Simulation summary

We ran SevenNet-l3i5 (machine-learned potential) on a neutral Hf vacancy in HfMoCN (space group P3m1) (36-atom cell, from the pure elements) and found that its E_form is 2.3 eV.
When the neutral point defect V_Hf in hafnium monocarbide (space group P6₃/mmc) (32-atom supercell, C-rich conditions) is calculated with SevenNet-l3i5 (machine-learned potential), the E_form is 6.8 eV.
We ran PET-MAD-S 1.6 (machine-learned potential) on the neutral point defect P_In in In₂PAs (space group I-42d) (32-atom supercell, referenced to the pure elements) and found that its E_form is 2.3 eV.
When the neutral point defect V_Te (site 1 of 3) in Mo₂SeTe₃ (space group P3m1) (24-atom supercell, referenced to the pure elements) is calculated with DFT-r2SCAN (remark: doubtful: it includes the strain energy of another functional's geometry), the E_form is 2.5 eV.
We ran DFT (LDA) on the neutral point defect Sᵢ in CdMgS₂ (space group P3m1) (36-atom supercell, referenced to the pure elements) and found that its E_form is 1.2 eV.
When the neutral point defect V_B in manganese diboride (space group P6/mmm) (24-atom supercell, B-rich conditions) is calculated with DFT-PBE (remark: doubtful: it includes the strain energy of another functional's geometry), the E_form is 0.5 eV.
We ran DFT-PBE on a neutral Se vacancy in a sheet of TlGaSSe (36-atom cell, from the pure elements) (remark: doubtful) and found that its E_form is 0.5 eV.
When the neutral point defect V_Si in beta-trisilicon tetranitride (28-atom supercell, Si-rich conditions) is calculated with DFT-PBE, the E_form is 11.3 eV.
When the neutral point defect Znᵢ in Zn₂SSe (space group P-4m2) (32-atom supercell, referenced to the pure elements) is calculated with DFT-PBE, the E_form is 3.1 eV.
We ran spline MEAM (force field) on a neutral Mo vacancy in Mo (space group Im-3m) (54-atom cell, from the pure elements) and found that its E_form is 3.0 eV. As measured, Mo (Im-3m) has a vacancy formation energy of 3 eV (monovacancy formation enthalpy, positron annihilation).
When the neutral point defect V_Be in BeLiAs (space group P4/nmm) (48-atom supercell, referenced to the pure elements) is calculated with DFT-PBE, the E_form is 1.1 eV.
When the neutral point defect V_Al in AlInP₂ (space group Pmc2₁) (32-atom supercell, referenced to the pure elements) is calculated with PET-OMAD-S (machine-learned potential), the E_form is 4.9 eV.